DFT results

rev-vdW-DF2//r²SCAN+rVV10 gives CHF3 on an a-SiO2 surface with an OH density of 4.1 nm⁻² (not dissociated, surface concentration 0.69E14 cm-2) (remark: the same calculation in r2SCAN+rVV10 missed its lab check; one small patch, and a learned potential made the glass; the surface is metastable, as it has a lower form) an adsorption energy (negative if bound) of -0.35 eV.

HSE06-D3//r²SCAN+rVV10 predicts that pyridine adsorbed on bare Si(100), with buckled dimers (p(2×2)) (coverage 0.85 per nm², intact) (remark: the same calculation in r2SCAN+rVV10 missed its lab check) has an adsorption energy (negative if bound) of -2.04 eV.